DFT results

Compound & Space group & Case & Theory & Surface energy σ [J/m2] \\
\hline
Ni2GeSi & P21/m & (010) surface, 5.1 Å film & SevenNet-l3i5 (machine-learned potential) & 1.3 \\
In2AlAsSb2 & P3m1 & (11-20)-oriented surface, thickness t = 8.8 Å & PBEsol & 0.4 \\